Computed values

| compound | symmetry | case | functional | remark | workfunction [eV] |
|---|---|---|---|---|---|
| YTiSi | P4/nmm, No. 129 | (100) slab, 10.1-Å-thick slab | DFT (r2SCAN) | doubtful | 3.48 |
| CoWP | Pnma, No. 62 | (001) slab, 13.5-Å-thick slab | DFT (PBE) | - | 4.34 |